Computed values

| Formula | System | Functional | Remark | Bulk energy of the parent phase with respect to monoclinic P21/c bulk [meV per cation] |
|---|---|---|---|---|
| a free-standing (101) film of 4 cation layers cut from polar orthorhombic (Pca21) ZrO2 | polar axis c, 1×2 cell, with 1 × (O²⁻ added on the positive face and O²⁻ taken off on the negative face) per 74 Å² cell | HSE06 on r2SCAN+rVV10 geometries | not checked against measurements | 62.7 |
| vacuum-separated HfO2 (111) slab containing 5 cation planes and constructed from the non-centrosymmetric orthorhombic structure (space group Pca2_1) | polar c axis, coverage of 6 H2O per 45 Å² on each face | LDA on r2SCAN+rVV10 geometries | not checked against measurements | 48.6 |
| vacuum-separated Hf0.5Zr0.5O2 (111) slab containing 8 cation planes and constructed from the non-centrosymmetric orthorhombic structure (space group Pca2_1) | polar axis c, Hf and Zr in alternate planes, in-plane lattice relaxed, with areas as cut, bare | one-shot HSE06 on r2SCAN+rVV10 orbitals and geometries | not checked against measurements | 66.1 |